First-principles data

Within DFT-r2SCAN, RbLuS2 [P63/mmc] is found to have a crystal density of 5.163 g/cc, a nearest-neighbor distance averaged over all atoms of 2.859 Å, an a-axis length of 3.971 Å, a c lattice constant of 15.29 Å and an average distance from the Lu site to its 6 nearest neighbors of 2.711 Å.